Computed values

Ga4As3P (P-43m), gap: own, wavelength: 589, thickness: 500 by PBE with spin-orbit coupling -> birefringence at 589 nm with SOC 0.000